Formula  Symmetry  Theory  Result
CePd6Cd  P4/mmm  r²SCAN  Cd 4d PDOS per atom integrated over occupied states 10; centroid of the occupied Cd 4d PDOS (EF = 0) -8.75 eV
Sr2GaGeTe5  Cmc21  r²SCAN+rVV10  Ga 4s PDOS per atom integrated over occupied states 1.2; centroid of the occupied Ga 4s PDOS (EF = 0) -6.93 eV; Ga 4p PDOS per atom integrated over occupied states 1.9; Ge 4s PDOS per atom integrated over occupied states 1.8; centroid of the occupied Ge 4s PDOS (EF = 0) -7.46 eV; Ge 4p PDOS per atom integrated over occupied states 2.2
Ni3C  Pnma  r²SCAN  Ni 3d PDOS per atom integrated over occupied states 8.7; centroid of the occupied Ni 3d PDOS (EF = 0) -2.19 eV; C 2p PDOS per atom integrated over occupied states 3.5; centroid of the occupied C 2p PDOS (EF = 0) -6.02 eV
RbCe2Cl6  C2/c  r²SCAN+U  Rb 4p PDOS per atom integrated over occupied states 6.0; normalized first moment of the occupied Rb 4p projected density of states about the VBM -13.19 eV; Ce 5d PDOS per atom integrated over occupied states 1.1; normalized first moment of the occupied Ce 5d projected density of states about the VBM -5.82 eV; Ce 4f PDOS per atom integrated over occupied states 1.4; normalized first moment of the occupied Ce 4f projected density of states about the VBM -0.84 eV
C11H11NO2  P21  r²SCAN+rVV10  N 2p PDOS per atom integrated over occupied states 3.8; normalized first moment of the occupied N 2p projected density of states about the VBM -6.35 eV
BiZnF6  P-31c  r²SCAN  F 2p PDOS per atom integrated over occupied states 5.6; centroid of the occupied F 2p PDOS (EF = 0) -3.59 eV
Pb2CdOsO6  P21/c  r²SCAN  Pb 6s PDOS per atom integrated over occupied states 1.8; centroid of the occupied Pb 6s PDOS (EF = 0) -6.72 eV; Pb 6p PDOS per atom integrated over occupied states 0.9; centroid of the occupied Pb 6p PDOS (EF = 0) -4.42 eV; Cd 4d PDOS per atom integrated over occupied states 9.9; centroid of the occupied Cd 4d PDOS (EF = 0) -8.15 eV
BaSrInGa  Amm2  r²SCAN  Ba 5p PDOS per atom integrated over occupied states 6.0; centroid of the occupied Ba 5p PDOS (EF = 0) -13.96 eV; In 5s PDOS per atom integrated over occupied states 1.4; centroid of the occupied In 5s PDOS (EF = 0) -5.13 eV; In 5p PDOS per atom integrated over occupied states 2.7; centroid of the occupied In 5p PDOS (EF = 0) -1.40 eV
CoPtZn2  P4/mmm  r²SCAN  Co 3d PDOS per atom integrated over occupied states 7.9; centroid of the occupied Co 3d PDOS (EF = 0) -2.43 eV; Pt 5d PDOS per atom integrated over occupied states 9.3; centroid of the occupied Pt 5d PDOS (EF = 0) -3.71 eV; Zn 3d PDOS per atom integrated over occupied states 10; centroid of the occupied Zn 3d PDOS (EF = 0) -7.58 eV
K2HgNp3O12  C2/m  r²SCAN  Np 5f PDOS per atom integrated over occupied states 3.6; normalized first moment of the occupied Np 5f projected density of states about the VBM -2.33 eV; O 2p PDOS per atom integrated over occupied states 4.5; normalized first moment of the occupied O 2p projected density of states about the VBM -2.68 eV
Ni5GaAs2  Immm  r²SCAN  Ni 3d PDOS per atom integrated over occupied states 8.9; centroid of the occupied Ni 3d PDOS (EF = 0) -2.14 eV; Ga 4s PDOS per atom integrated over occupied states 1.4; centroid of the occupied Ga 4s PDOS (EF = 0) -7.27 eV; Ga 4p PDOS per atom integrated over occupied states 2.4; centroid of the occupied Ga 4p PDOS (EF = 0) -4.00 eV
SnTe2Se6  C2/m  r²SCAN+rVV10  Sn 5s PDOS per atom integrated over occupied states 1.3; normalized first moment of the occupied Sn 5s projected density of states about the VBM -7.92 eV; Sn 5p PDOS per atom integrated over occupied states 2.1; Te 5s PDOS per atom integrated over occupied states 2.0; normalized first moment of the occupied Te 5s projected density of states about the VBM -11.48 eV; Te 5p PDOS per atom integrated over occupied states 3.2
C5H3ClCuNS  P21/c  r²SCAN+rVV10  Cu 3d PDOS per atom integrated over occupied states 9.7; normalized first moment of the occupied Cu 3d projected density of states about the VBM -1.71 eV; C 2p PDOS per atom integrated over occupied states 2.4; normalized first moment of the occupied C 2p projected density of states about the VBM -6.44 eV; N 2p PDOS per atom integrated over occupied states 3.2; normalized first moment of the occupied N 2p projected density of states about the VBM -5.98 eV
SrTiIrO6  P312  r²SCAN  Ti 3d PDOS per atom integrated over occupied states 1.9; normalized first moment of the occupied Ti 3d projected density of states about the VBM -3.58 eV; Ir 5d PDOS per atom integrated over occupied states 6.0; normalized first moment of the occupied Ir 5d projected density of states about the VBM -5.00 eV; O 2p PDOS per atom integrated over occupied states 4.9; normalized first moment of the occupied O 2p projected density of states about the VBM -2.90 eV
Sr3Pd3Au  C2/m  r²SCAN  Pd 4d PDOS per atom integrated over occupied states 9.7; centroid of the occupied Pd 4d PDOS (EF = 0) -2.35 eV; Au 5d PDOS per atom integrated over occupied states 9.8; centroid of the occupied Au 5d PDOS (EF = 0) -4.57 eV
PdCuSb4  P21/c  r²SCAN  Sb 5p PDOS per atom integrated over occupied states 3.3; centroid of the occupied Sb 5p PDOS (EF = 0) -3.13 eV
LaZnGaAl2  I-4m2  r²SCAN  Ga 4s PDOS per atom integrated over occupied states 1.1; centroid of the occupied Ga 4s PDOS (EF = 0) -7.11 eV; Ga 4p PDOS per atom integrated over occupied states 2.4; centroid of the occupied Ga 4p PDOS (EF = 0) -3.47 eV; Al 3p PDOS per atom integrated over occupied states 2.3; centroid of the occupied Al 3p PDOS (EF = 0) -3.17 eV
Ba2Pt6BP  R-3m  r²SCAN  Ba 5p PDOS per atom integrated over occupied states 6.0; centroid of the occupied Ba 5p PDOS (EF = 0) -13.17 eV; Pt 5d PDOS per atom integrated over occupied states 9.0; centroid of the occupied Pt 5d PDOS (EF = 0) -3.30 eV; B 2p PDOS per atom integrated over occupied states 2.8; centroid of the occupied B 2p PDOS (EF = 0) -4.20 eV
InNbS2  P63/mmc  r²SCAN  In 5s PDOS per atom integrated over occupied states 1.5; centroid of the occupied In 5s PDOS (EF = 0) -4.27 eV; In 5p PDOS per atom integrated over occupied states 1.3; Nb 4d PDOS per atom integrated over occupied states 4.1; S 3p PDOS per atom integrated over occupied states 4.4; centroid of the occupied S 3p PDOS (EF = 0) -3.89 eV
K2SiN2  Ibam  r²SCAN  K 3p PDOS per atom integrated over occupied states 5.9; normalized first moment of the occupied K 3p projected density of states about the VBM -14.74 eV; Si 3p PDOS per atom integrated over occupied states 1.1; normalized first moment of the occupied Si 3p projected density of states about the VBM -4.12 eV; N 2p PDOS per atom integrated over occupied states 4.6; normalized first moment of the occupied N 2p projected density of states about the VBM -2.60 eV
BiRh(SeO3)3  P212121  r²SCAN  Se 4p PDOS per atom integrated over occupied states 2.1; normalized first moment of the occupied Se 4p projected density of states about the VBM -5.83 eV; O 2p PDOS per atom integrated over occupied states 4.7; normalized first moment of the occupied O 2p projected density of states about the VBM -3.90 eV
MoO2(TeO3)  P21/c  r²SCAN+rVV10  O 2p PDOS per atom integrated over occupied states 4.8; normalized first moment of the occupied O 2p projected density of states about the VBM -2.75 eV
Ho3Ir  Pnma  r²SCAN  Ho 5d PDOS per atom integrated over occupied states 2.0; centroid of the occupied Ho 5d PDOS (EF = 0) -1.93 eV; Ir 5d PDOS per atom integrated over occupied states 8.1; centroid of the occupied Ir 5d PDOS (EF = 0) -2.98 eV
Sr2Pd6GeSb  C2/m  r²SCAN  Pd 4d PDOS per atom integrated over occupied states 9.5; centroid of the occupied Pd 4d PDOS (EF = 0) -2.83 eV; Ge 4s PDOS per atom integrated over occupied states 1.4; centroid of the occupied Ge 4s PDOS (EF = 0) -9.26 eV; Ge 4p PDOS per atom integrated over occupied states 3.0; centroid of the occupied Ge 4p PDOS (EF = 0) -3.24 eV
C3HI2NS  P21/c  r²SCAN+rVV10  C 2p PDOS per atom integrated over occupied states 2.5; normalized first moment of the occupied C 2p projected density of states about the VBM -4.88 eV; H 1s PDOS per atom integrated over occupied states 0.6; normalized first moment of the occupied H 1s projected density of states about the VBM -6.31 eV; N 2p PDOS per atom integrated over occupied states 3.4; normalized first moment of the occupied N 2p projected density of states about the VBM -4.11 eV
Ge5SbTe4  I4/mmm  r²SCAN+rVV10  Ge 4s PDOS per atom integrated over occupied states 1.8; centroid of the occupied Ge 4s PDOS (EF = 0) -7.64 eV; Ge 4p PDOS per atom integrated over occupied states 2.3; Sb 5s PDOS per atom integrated over occupied states 1.6; centroid of the occupied Sb 5s PDOS (EF = 0) -9.11 eV; Sb 5p PDOS per atom integrated over occupied states 3.1
NbB3  C2/c  r²SCAN  Nb 4d PDOS per atom integrated over occupied states 4.1; centroid of the occupied Nb 4d PDOS (EF = 0) -4.28 eV; B 2p PDOS per atom integrated over occupied states 2.4; centroid of the occupied B 2p PDOS (EF = 0) -6.10 eV
OsTe2Cl12  P-1  r²SCAN+rVV10  Os 5d PDOS per atom integrated over occupied states 6.0; normalized first moment of the occupied Os 5d projected density of states about the VBM -3.56 eV; Te 5s PDOS per atom integrated over occupied states 1.4; normalized first moment of the occupied Te 5s projected density of states about the VBM -10.38 eV; Te 5p PDOS per atom integrated over occupied states 2.6; Cl 3p PDOS per atom integrated over occupied states 5.3
Y2RuIr3P4  P-4m2  r²SCAN  P 3p PDOS per atom integrated over occupied states 3.5; centroid of the occupied P 3p PDOS (EF = 0) -5.48 eV
CeNiBiH2  P63/mmc  r²SCAN  Bi 6s PDOS per atom integrated over occupied states 1.6; centroid of the occupied Bi 6s PDOS (EF = 0) -11.73 eV; Bi 6p PDOS per atom integrated over occupied states 3.5; centroid of the occupied Bi 6p PDOS (EF = 0) -3.22 eV; H 1s PDOS per atom integrated over occupied states 1.2; centroid of the occupied H 1s PDOS (EF = 0) -5.63 eV
Rb4KAt5  Immm  r²SCAN+rVV10  Rb 4p PDOS per atom integrated over occupied states 6.0; normalized first moment of the occupied Rb 4p projected density of states about the VBM -9.81 eV; K 3p PDOS per atom integrated over occupied states 6.0; normalized first moment of the occupied K 3p projected density of states about the VBM -12.68 eV; At 6p PDOS per atom integrated over occupied states 5.7; normalized first moment of the occupied At 6p projected density of states about the VBM -0.53 eV
TeSe5  C2  r²SCAN+rVV10  Te 5s PDOS per atom integrated over occupied states 1.9; normalized first moment of the occupied Te 5s projected density of states about the VBM -11.00 eV; Te 5p PDOS per atom integrated over occupied states 3.8; normalized first moment of the occupied Te 5p projected density of states about the VBM -2.93 eV; Se 4p PDOS per atom integrated over occupied states 4.1; normalized first moment of the occupied Se 4p projected density of states about the VBM -3.31 eV